First-principles data

crystal	symmetry	functional	result
NaTcH8	Amm2	r²SCAN	Bader charge on H -0.21 e
NaSmB4O8	P2_12_12	r²SCAN+rVV10	modulus of rigidity 38 GPa; Young's modulus (Y) 98 GPa
BN2S2OF7	P2_1/m	r²SCAN+D4	cell volume per atom 13.1 Å³ per atom
BaAlBO4	R3	r²SCAN	bulk modulus B_0 106 GPa
Sr4SiI2Br2	C2/m	r²SCAN+rVV10	crystallographic density D_x 3.84 g/cm^3; cohesion energy 3.66 eV atom⁻¹
ordered Rb0.5Li0.5FeO2	Pma2	r²SCAN	magnetization M 0.00 Bohr magnetons per atom
La2MnGaO6	P2_1/c	r²SCAN+rVV10	computed min. direct gap 1.16 eV
CuAc2O4	I4/mmm	r²SCAN+rVV10	E_form -2.90 eV atom⁻¹